DFT results

Within r2SCAN+D3(BJ)-ATM+SOC, the Sb(i)⁰ defect in InSb5Te9 [P1, No. 1] (30-atom host supercell, chemical potentials taken from the elemental phases) (remark: doubtful: it includes the strain energy of another functional's geometry) is found to have a formation energy of 2.01 eV.

The V(Zn)⁰ defect in Cd3Zn2S3Te2 [I-4m2, No. 119] (30-atom host supercell, chemical potentials taken from the elemental phases) was studied in r2SCAN, where its formation energy equals 2.92 eV.

The V(Fe)⁰ defect (site 3 of 3) in Fe3Co4Ga [P4/mmm, No. 123] (32-atom host supercell, chemical potentials taken from the elemental phases) was studied in PBEsol, where its formation energy equals 2.13 eV.

Within PBEsol, a neutral N vacancy (site 4 of 5) in Ga4Al2N5P [Cm] (36-atom cell, from the pure elements) is found to have a formation energy of 3.85 eV.

Within HSE06, the V(Cu)⁰ defect in SrCu2SnSb2 [P-3m1, No. 164] (24-atom host supercell, chemical potentials taken from the elemental phases) (remark: doubtful: it includes the strain energy of another functional's geometry) is found to have a formation energy of 0.39 eV.

The V(Br)⁰ defect in Ba2F2BrI [P4mm, No. 99] (24-atom host supercell, chemical potentials taken from the elemental phases) was studied in SevenNet-l3i5 (machine-learned potential), where its formation energy equals 2.39 eV.

The V(Ca)⁰ defect in Ba3CaMg2 [P4/mmm, No. 123] (24-atom host supercell, chemical potentials taken from the elemental phases) was studied in r2SCAN, where its formation energy equals 0.82 eV.

The Al(Sb)⁰ defect in Ga2Al2P3Sb [P3m1, No. 156] (32-atom host supercell, chemical potentials taken from the elemental phases) was studied in r2SCAN (remark: doubtful), where its formation energy equals 0.95 eV.

The V(O)⁰ defect in Ba2TiRuO6 [I4/mmm, No. 139] (30-atom host supercell, chemical potentials taken from the elemental phases) was studied in PBEsol, where its formation energy equals 4.11 eV.

Within GAM, the Sr(i)⁰ defect in NaSrCuF6 [P312, No. 149] (27-atom host supercell, chemical potentials taken from the elemental phases) (remark: doubtful: it includes the strain energy of another functional's geometry) is found to have a formation energy of -8.16 eV.

The Zn(Al)⁰ defect (site 3 of 3) in Ba2Ag3ZnAl4 [P-4m2, No. 115] (30-atom host supercell, chemical potentials taken from the elemental phases) was studied in PBEsol, where its formation energy equals 0.10 eV.

The V(O)⁰ defect (4-fold site) in SrAuO2 [C2/m, No. 12] (24-atom host supercell, chemical potentials taken from the elemental phases) was studied in r2SCAN, where its formation energy equals 2.02 eV.

The Te(i)⁰ defect in La2YIn3Te6 [C2/m, No. 12] (36-atom host supercell, chemical potentials taken from the elemental phases) was studied in LDA (remark: doubtful: it includes the strain energy of another functional's geometry), where its formation energy equals 0.54 eV.

The Hf(Ti)⁰ defect in Hf3Ti2Sb3 [P6_3/mcm, No. 193] (32-atom host supercell, chemical potentials taken from the elemental phases) was studied in HSE06 (remark: doubtful: it includes the strain energy of another functional's geometry), where its formation energy equals 0.31 eV.

Within PBEsol, a neutral Ta-on-W antisite in Ta2NbWC3 [R3m] (28-atom cell, from the pure elements) is found to have a formation energy of -0.97 eV.

A neutral Se interstitial in AlSbSe4 [C2/m] (36-atom cell, from the pure elements) was studied in rVV10, where its formation energy equals 0.30 eV.

Within r2SCAN, the V(Hf)⁰ defect (8-fold site) in Hf3TaRu2 [P4/mmm, No. 123] (24-atom host supercell, chemical potentials taken from the elemental phases) (remark: doubtful: it includes the strain energy of another functional's geometry) is found to have a formation energy of 4.49 eV.

The V(I)⁰ defect (3-fold site) in orthorhombic EuI2 [Pbca, No. 61] (I-rich environment, 24 atoms per supercell) was studied in HSE06 (remark: doubtful: it includes the strain energy of another functional's geometry), where its formation energy equals 3.58 eV.

The S(Se)⁰ defect (site 3 of 4) in In5Ga3Se4S4 [P1, No. 1] (32-atom host supercell, chemical potentials taken from the elemental phases) was studied in HSE06+D3(BJ) (remark: doubtful: it includes the strain energy of another functional's geometry), where its formation energy equals -0.22 eV.

Within PET-OMAD-S (machine-learned potential), the Si(Mo)⁰ defect (site 1 of 3) in MoSiC2 [P1, No. 1] (24-atom host supercell, chemical potentials taken from the elemental phases) is found to have a formation energy of 0.06 eV.

Within r2SCAN+rVV10, the S(Se)⁰ defect in Pb4S2SeTe [Pm, No. 6] (32-atom host supercell, chemical potentials taken from the elemental phases) is found to have a formation energy of -0.04 eV.

A neutral Ag vacancy in ScAgPtO4 [Imma] (28-atom cell, from the pure elements) was studied in MACE-MPA-0 (machine-learned potential), where its formation energy equals 0.20 eV.

A neutral Mo-on-V antisite in V2WMoS8 [P-6m2] (36-atom cell, from the pure elements) was studied in r2SCAN+D3(BJ), where its formation energy equals 0.49 eV.

Within PBEsol, a neutral As vacancy (site 2 of 2) in Nb2AsP [C2] (36-atom cell, from the pure elements) (remark: doubtful) is found to have a formation energy of 3.80 eV.